First-principles data

Calculations on ordered CdSe0.25S0.75 [Pmn2_1] with r2SCAN+rVV10 yield a cadmium 4d occupation number per atom of 10, an occupied Cd 4d band centre relative to the VBM of -7.64 eV, a selenium 4p occupation number per atom of 5.2, an occupied Se 4p band centre relative to the VBM of -1.74 eV, a sulfur 3p occupation number per atom of 5.2 and an occupied S 3p band centre relative to the VBM of -2.12 eV.